Computed values

Q: What does r2SCAN meta-GGA give for Ti3SiO8 (I-42m)?
A: The total magnetic moment per atom is 0.0 μ_B/atom.

Q: What does r2SCAN meta-GGA give for SrCdTl (C2/m, #12)?
A: The total magnetic moment per atom is 0.0 μ_B/atom.

Task: estimate the r2SCAN meta-GGA result for Y8P3S4 (R-3m).
Answer: total magnetic moment per atom 0.0 μ_B/atom

Q: What does r²SCAN+rVV10 give for KBi₅S₈ (Cm, #8)?
A: The total magnetic moment per atom is 0.0 μ_B/atom.